Computed values

## Pt-In compound Pt7In (Fm-3m)
DFT-r2SCAN results
near-Fermi-level density of states (DOS, window half-width ≈ 0.4 eV): 1.104 states/eV per atom

## Zr2TiGeO8 (P2), Bi substituting for Ge, 1 in 4
DFT-r2SCAN results
substitutional energy: 2.9 eV

## As2Se3 (P-3m1), free-standing 2D crystal, number of layers: 3
r2SCAN+D3(BJ) results
calculated minimum direct band gap: 0.818 eV
experimental value: bulk As2Se3 (phase not stated): smallest direct gap = 2.0 eV (single crystal, 300 K, optical absorption)

## cubic Mg2Si, neutral Mg-on-Si antisite defect, supercell size: 48 atoms, chemical potential limit: Si-rich
WC results
remark: doubtful: it includes the strain energy of another functional's geometry
defect formation energy: 3.2 eV

## titanium niobium tungsten nitride TiNbW2N4 (Amm2), neutral N self-interstitial, cell size N_atoms = 24
DFT-r2SCAN results
largest host-atom relaxation distance: 0.543 angstrom

## Ir-Pt-Ni-Al compound IrPtNi2Al4 (Cm)
DFT-r2SCAN results
a-axis lattice constant: 5.746 angstrom
length of lattice vector b: 5.745 angstrom
c lattice constant: 6.917 angstrom

## zirconium niobium nitride Zr4NbN4 (I4/m)
r2SCAN+D3(BJ)+SOC results
remark: doubtful: it includes the strain energy of another functional's geometry
E_form: -1.7 eV per atom

## barium platinum silicide BaPt4Si4 (I4/m)
r2SCAN+SOC results
remark: doubtful: it includes the strain energy of another functional's geometry
E_form: -0.8 eV per atom